According to r2SCAN+rVV10, an unsupported (111) nanosheet comprising 10 cationic layers of orthorhombic Pca21-HfO₂ (c as polar axis, F⁻ bound to the positive polar surface and F on O sites of the negative one, areal density 1 per 45 Å² each) (remark: not checked against measurements) has a surface stress f along the 7.11 Å cell axis (f > 0 for tension) of 4.42 N/m, a diagonal component of the surface stress tensor perpendicular to the 7.11 Å lattice vector (tension taken as positive) of 3.39 N/m and an absolute value of the shear surface stress τxy with x parallel to the 7.11 Å lattice vector of 0.09 N/m.